First-principles data

[r²SCAN+rVV10] C7H11KO9S (P-1, triclinic): me* (2° from [100]) = 12 m_0
[r2SCAN] Ba2MnSe2F2 (P-4m2, tetragonal): in-plane (ab) electron effective mass = 0.63 m_0, electron mass parallel to the c-axis = 2.8 m_0
[r²SCAN+U+rVV10] BaMnCl6 (C2/c): electron m* (∥ b) = 1.2 m_0, electron mass parallel to the c-axis = 1.4 m_0, effective electron mass in the a direction = 3.6 m_0
[r2SCAN] AgPdO2 (Pmna, orthorhombic): electron m* (∥ b) = 1.2 m_0, effective electron mass in the a direction = 1.9 m_0, electron mass parallel to the c-axis = 2.8 m_0
[r²SCAN+rVV10] KLaS2 (R-3m): in-plane (ab) electron effective mass = 0.69 m_0, electron mass parallel to the c-axis = 0.70 m_0
[r²SCAN+U] MnInAlF6 (P312): in-plane (ab) electron effective mass = 0.84 m_0, electron mass parallel to the c-axis = 1.2 m_0
[r²SCAN+U] Mn3TeO6 (R-3, rhombohedral): in-plane (ab) electron effective mass = 0.39 m_0, electron mass parallel to the c-axis = 0.41 m_0
[r²SCAN+rVV10] C8H11Cl2NPtSe (P-1): electron effective mass along [01−1] = 1.6 m_0, electron effective mass along [011] = 2.5 m_0
[r2SCAN] hexagonal Lu2O3: in-plane (ab) electron effective mass = 0.52 m_0, electron mass parallel to the c-axis = 0.34 m_0
[r²SCAN+rVV10] Fr2PoBr4Cl2 (I4/mmm, tetragonal): in-plane (ab) electron effective mass = 0.45 m_0, electron mass parallel to the c-axis = 0.83 m_0
[r2SCAN] K4(H6TeO6)(P4O12)·2H2O (C2/c, monoclinic): electron m* (∥ b) = 1.3 m_0, me* (7° from [100]) = 1.3 m_0, electron effective mass at 7° from the normal to the ab plane = 1.8 m_0
[r2SCAN] LiBa3SbO6 (R-3c): in-plane (ab) electron effective mass = 0.57 m_0, electron mass parallel to the c-axis = 0.37 m_0
[r²SCAN+U] KCoCl3 (P63/mmc, hexagonal): in-plane (ab) electron effective mass = 29 m_0
[r²SCAN+rVV10] TiOCl3 (P21, monoclinic): effective electron mass in the a direction = 1.1 m_0, electron m* (∥ b) = 10 m_0
[r²SCAN+U+rVV10] BiCrI6 (C2): electron m* at 9° relative to [101] = 0.86 m_0, electron m* (∥ b) = 2.9 m_0, electron m* at 8° relative to [10−1] = 5.7 m_0
[r²SCAN+rVV10] C17H16N2O4 (P-1): me* (4° from [100]) = 2.4 m_0, electron effective mass m* along a direction tilted 6° from the reciprocal axis b* = 20 m_0
[r2SCAN] Sr2Mg2P3 (C2/m, monoclinic): electron m* (∥ b) = 0.36 m_0, electron effective mass at 12° from the normal to the bc plane = 0.63 m_0, electron effective mass at 12° from the c axis = 4.1 m_0
[r2SCAN] skutterudite Co2Ge3Se3: in-plane (ab) electron effective mass = 1.8 m_0, electron mass parallel to the c-axis = 1.5 m_0
[r2SCAN] Cs4U2V2O13 (Pmmn, orthorhombic): effective electron mass in the a direction = 28 m_0
[r²SCAN+U] Ca2MnTiO6 (P21/c, monoclinic): effective electron mass in the a direction = 0.41 m_0, electron m* (∥ b) = 0.44 m_0, electron effective mass perpendicular to the ab plane = 22 m_0
[r2SCAN] Tl2AgF7 (Cmmm): effective electron mass in the a direction = 0.35 m_0, electron m* (∥ b) = 0.38 m_0, electron mass parallel to the c-axis = 0.46 m_0
[r2SCAN] CsC2O2 (C2/m): electron effective mass at 6° from the normal to the ab plane = 5.9 m_0, electron m* (∥ b) = 7.8 m_0, me* (6° from [100]) = 9.2 m_0
[r²SCAN+U] TiNbF6 (I4/mmm, tetragonal): in-plane (ab) electron effective mass = 3.9 m_0, electron mass parallel to the c-axis = 11 m_0
[r2SCAN] ZnGeN2 (P21/c, monoclinic): electron effective mass at 17° from the normal to the ab plane = 0.20 m_0, effective electron mass m*e (⊥ to that direction) = 0.22 m_0
[r²SCAN+rVV10] ZnPdCl6 (P-31c): in-plane (ab) electron effective mass = 6.2 m_0, electron mass parallel to the c-axis = 3.5 m_0
[r²SCAN+rVV10] C23H34O3 (P1, triclinic): electron effective mass along [1−10] = 7.8 m_0
[r2SCAN] Rb3AgPu2O9 (P-3m1): in-plane (ab) electron effective mass = 3.4 m_0, electron mass parallel to the c-axis = 12 m_0
[r2SCAN] BaAl4Sb2O12 (I4/m, tetragonal): in-plane (ab) electron effective mass = 0.50 m_0, electron mass parallel to the c-axis = 0.43 m_0
[r²SCAN+rVV10] Cs2Sc2UTe6 (C2/m): effective electron mass in the a direction = 3.8 m_0, electron m* (∥ b) = 6.0 m_0
[r2SCAN] Cu3O3F (P-1, triclinic): electron m* at 25° relative to [1−10] = 1.3 m_0, electron m* at 16° relative to [10−1] = 2.2 m_0, electron m* at 7° relative to [110] = 2.9 m_0
[r2SCAN] LiMg4Ru2H13 (P63/mmc, hexagonal): in-plane (ab) electron effective mass = 0.77 m_0, electron mass parallel to the c-axis = 1.1 m_0
[r2SCAN] Tl2PbRuF8 (P2/m, monoclinic): electron mass parallel to the c-axis = 16 m_0